{"formula": "ZnBe3Te4", "sg": "P-43m", "xc": "AMSET without the carriers' screening of phonons (r2SCAN's bands fitted to HSE06's, with spin-orbit coupling)", "polar optical phonon (POP) fraction of intrinsic electron scattering at 600 K [%]": 92, "n-type power factor anisotropy at 600 K (AMSET, best-axis peak over worst-axis value at the same doping)": 1.0, "maximum n-type power factor along the best axis at 600 K (AMSET) [μW/(cm K²)]": 37.3, "electrical conductivity at an electron concentration of 10¹⁹ cm⁻³ and 600 K (AMSET) [S/cm]": 59, "AMSET carrier mobility at an n-type doping level of 10¹⁹ cm⁻³ and T = 600 K [cm²/Vs]": 37}
{"formula": "tetragonal SrSi2", "xc": "anisotropic Eliashberg theory in r2SCAN", "r2SCAN superconducting critical temperature from the anisotropic Eliashberg equations with any spin–orbit coupling (SOC) correction applied [K]": 0.3}